First-principles data

Within PET-OMat-S (machine-learned potential), a neutral Ni-site vacancy (next to 10 Co and 2 Ni) in Co13Ni3 (Amm2) (Ni-rich limit, 32-atom supercell) is found to have an E_form of 1.78 eV.
the (010) Al3Ni7 surface (C2/m) (5.4 Å thick film) was studied in MACE-MPA-0 (machine-learned potential), where its γ_surf equals 2.21 J m-2.
the (10-10) CuYZn surface (P-62m) (12.2 Å thick film) was studied in DFT-HSE06 (remark: doubtful: it includes the strain energy of another functional's geometry), where its γ_surf equals 1.51 J m-2.
Within r2SCAN+SOC, Se at the Te position in C2TeY4 (P2_1/m) (1-in-4 replacement) (remark: doubtful: it includes the strain energy of another functional's geometry) is found to have a substitution energy E_sub of -0.80 eV.
the (001) CuPSe surface (Pnma) (10.7 Å thick film) was studied in DFT-r2SCAN, where its calculated bandgap energy equals 0.00 eV.
Al at the Ga position in GaNi2O4 (I4_1/amd) (1-in-4 replacement) was studied in DFT-r2SCAN, where its substitution energy E_sub equals -2.66 eV.
ordered Zn0.5Hg0.5Ba2CuO4 (I4/mmm) was studied in DFT-PBEsol, where its DOS within ~0.4 eV of EF equals 0.100 states/eV per atom and its formation energy referenced to the P4/mmm phases of HgBa2CuO4 and ZnBa2CuO4 equals 1.340 meV atom⁻¹.
Within EAM (force field), Au2Cu13 (P-1) (remark: without LO-TO splitting) is found to have a highest optical phonon frequency at Γ of 245 cm-1.
Se at the N position (site 2 of 5) in ordered Hf0.6Zr0.2Ti0.2N (R3m) (1-in-20 replacement) was studied in PET-OMat-S (machine-learned potential), where its substitution energy E_sub equals 5.02 eV.
Within rev-vdW-DF2, a two-dimensional (2D) nanosheet of ordered In0.5Ga0.5Se (Imm2) (2 layers thick) is found to have a conduction band minimum below the vacuum level of 4.72 eV.
Within DFT-r2SCAN, Ag2FeLa5 (Pbam) is found to have a DOS within ~0.4 eV of EF of 1.087 states/eV per atom.
the (010) C2TaZr surface (Pmmn) (4.6 Å thick film) was studied in DFT-r2SCAN, where its DOS within ~0.2 eV of EF equals 0.380 states/eV per atom.
Within SevenNet-0 (machine-learned potential), Al12As2GeP7Sb2 (P1) (large pair separation) is found to have a pair interaction energy E_int (negative values indicate attraction) of -0.074 eV.
Within rev-vdW-DF2, Zn at the Al position in AlLa2Mg (P4/mmm) (1-in-8 replacement) is found to have a DOS within ~0.4 eV of EF of 0.897 states/eV per atom.
Sc at the Al position in D03 AlCu3 (1-in-8 replacement) was studied in DFT-r2SCAN, where its lattice parameter a equals 5.820 angstrom, its average distance from the impurity site to the 8 nearest atoms equals 2.625 angstrom and its change in average atomic volume equals 1.909 %.
Within DFT-HSE06, a neutral Al-site vacancy (next to 10 Al) in Al11LaPd (P-1) (26 atoms per supercell, pure elements as reference) (remark: doubtful: it includes the strain energy of another functional's geometry) is found to have an E_form of 0.18 eV.